First-principles data

crystal & symmetry & case & method & remark & result \\
\hline
LaSnPb2 & P4/mmm, No. 123 & - & PBE & - & density of states within about 0.4 eV of the Fermi level 0.622 states/eV per atom; highest zone-centre vibration of the computed cell 119.3 cm⁻¹; Drude plasma energy (mean over directions) 6.272 eV; Drude plasma energy (in the basal plane) 6.242 eV; Drude plasma energy (along c) 6.331 eV; resistivity times mean free path, ρλ (mean over directions) 10.85 10⁻¹⁶ Ω m² \\
WMo3S7Se & P3m1, No. 156 & substitutional rhenium impurity at the molybdenum site (Re_Mo) (site 3 of 3), 16.7% Re-doped & PBE+D3(BJ) & doubtful & net spin moment of the cell 0.438 μB; largest spin moment on one atom 0.395 μB \\
In2SeS & R3m, No. 160 & 2D sheet, layer count 4 & HSE06@PBE & doubtful & electron affinity 4.9 eV \\
InAl2N2As & P3m1, No. 156 & (11-20) surface, slab thickness = 7.0 Å & PBEsol & - & mean distance to the nearest neighbour 1.989 Å; distance between the film's outermost nuclei 6.571 Å; shortest distance between two atoms 1.823 Å \\
ZrVH4 & R-3m, No. 166 & - & LDA & doubtful & net moment 0.0 μB/atom \\
NiTeSe & P3m1, No. 156 & (11-20) surface, slab thickness = 5.6 Å & PET-OMat-S (machine-learned potential) & - & surface energy 0.6 J/m2 \\
BaSi & Cmcm & (100) surface, 9.9 Å film & BLYP & doubtful: it includes the strain energy of another functional's geometry & surface energy 0.8 J/m2 \\
SnGeSi2O8 & Imm2, No. 44 & neutral oxygen vacancy defect (Vac_O) (site 3 of 4), pure-element reservoirs, 36-atom supercell & PBE & doubtful: it includes the strain energy of another functional's geometry & defect formation energy 4.5 eV \\
M'-YTaO4 & - & (010) surface, slab thickness = 16.6 Å & PBE & - & ionization energy 7.5 eV \\
Sc2GaN3 & I4/mmm, No. 139 & - & PET-OMAD-S (machine-learned potential) & - & energy of formation -1.4 eV/atom \\
MgSnN2 & R3m & (11-20) surface, 6.7 Å film & LDA & - & ionization energy 5.3 eV \\
Ni3Sn & P63/mmc & (0001) surface, 10.6 Å film & optB88-vdW & doubtful: it includes the strain energy of another functional's geometry & surface energy 1.7 J/m2 \\
Hf2ZrS6 & C2/m & sheet, 2 layers & HSE06@PBE & - & computed smallest direct gap 2.187 eV \\
WMoN & R3m & (11-20) surface, 5.7 Å film & PBEsol & - & work function 4.2 eV \\
HfTa2Nb2C5 & Cm, No. 8 & neutral carbon vacancy defect (Vac_C) (next to 3 Nb and 3 Ta), pure-element reservoirs, 30-atom supercell & r2SCAN & - & defect formation energy 0.1 eV \\
SnSSe & P3m1 & sheet, 4 layers & HSE06 & doubtful & ionization energy 6.8 eV \\